First-principles data

tetragonal LiPdH (#123) (element: H) was studied in r2SCAN, harmonic, where its square root of the one-axis MSD of hydrogen atoms at 298 K calculated with the r²SCAN functional equals 0.158 Å.